Simulation summary

According to HSE, Tl5Te2Br in I4/mcm has a calculated least direct gap of 0.32 eV.
At the HSE06+D3 level, BWO (Bi2WO6) in Pca21 shows a net magnetic moment of 0.0 μB/atom.